| compound | space group | case | functional | remark | result | experiment |
|---|---|---|---|---|---|---|
| monoclinic tellurium | C2/m | - | PBE+D3(BJ) | - | closest interatomic contact involving tellurium 3.128 Å | - |
| monoclinic Sn3GeSi2N8 | Pm | - | SevenNet-0 (machine-learned potential) | - | B0 116 GPa | - |
| wurtzite beryllia | P6_3mc | (0001)-plane biaxial strain: +1% | HSE06@PBE | - | calculated minimum direct band gap 9.282 eV | unstrained BeO (P63mc): band gap 10.4 eV |
| CaIrO3 | Cmcm | - | r2SCAN | - | electronic DOS in a window of about ±0.2 eV centered on the Fermi energy 0.284 states/eV per atom; spin polarization around the Fermi energy -66.02 %; maximum local spin moment 0.614 μB | - |
| tetragonal TiZrMg2O6 | P4mm | - | SevenNet-0 (machine-learned potential) | without LO-TO splitting | highest optical phonon frequency at Γ 829 cm^-1 | - |
| trigonal Cd3S2Se | P-3m1 | (10-10)-plane biaxial strain: +1.5% | PBEsol | - | density of states at the Fermi level 0.115 states/eV per atom; strain energy per atom 3.562 meV per atom; average in-plane normal stress (+ tensile, − compressive) 1.813 GPa | - |
| antifluorite Mg2Sn | Fm-3m | at 4 GPa | r2SCAN | - | m.p. 1031 K | Mg2Sn (Fm-3m) at ambient pressure: melting point 775 °C, or 1048 K |
| tetragonal Mg2AuNi | P4/mmm | (110)-plane biaxial strain: -1% | PET-OMAD-S (machine-learned potential) | doubtful: it relaxed to a cell whose proportions differ from the given one's by over 8% | volume per atom 15.4 Å^3/atom | - |